r2SCAN+rVV10 run on MnAl2TiO6 (space group R3) (remark: not the ground state) finished: total magnetic moment per atom = 0.50 μB per atom
DFT-r2SCAN run on MnPt3 (space group P4/mmm), biaxially strained by +1.6% in the (001) plane finished: total magnetic moment per atom = 0.00 μB per atom [measured: unstrained MnPt3 (Cu3Au type, Pm-3m): saturation moment per atom = 1.01 μB (0 K, ordered state)]
r2SCAN+D3(BJ) run on HfVSe3Te (space group Pm), spins alternating (001) planes finished: total magnetic moment per atom = 0.03 μB per atom
DFT-PBEsol run on Pd3Pt2Ni3 (space group R3m), constrained to the Fe3Pt2Ni3 lattice finished: total magnetic moment per atom = 0.40 μB per atom
DFT-r2SCAN run on Zr2MnS4 (space group Fd-3m), FM spin arrangement finished: total magnetic moment per atom = 0.59 μB per atom
vdW-DF2 run on Sc3Zr3MnSb2 (space group P-62m), at a pressure of 3 GPa (remark: doubtful: the result may owe much to the strain of another method's geometry) finished: total magnetic moment per atom = 0.00 μB per atom
r2SCAN+D3(BJ) run on C8H28F6N2O4V2 (space group P-1), at a pressure of 0.5 GPa finished: total magnetic moment per atom = 0.04 μB per atom
DFT-r2SCAN run on SmAg2Zn (space group R-3m) finished: total magnetic moment per atom = 1.51 μB per atom
DFT-PBEsol run on RhCo6Pt (space group P4/mmm) finished: total magnetic moment per atom = 1.43 μB per atom
DFT-HSE06 run on FeCu12In3 (space group P4/mmm) (remark: doubtful: the run may have ended in a false, metastable or unconverged electronic or spin state) finished: total magnetic moment per atom = 0.18 μB per atom
DFT-HSE06 run on ScCo2 (space group Fd-3m) finished: total magnetic moment per atom = 0.65 μB per atom
DFT-PBEsol run on IrRh2Co2Ni3 (space group Fmmm) finished: total magnetic moment per atom = 0.78 μB per atom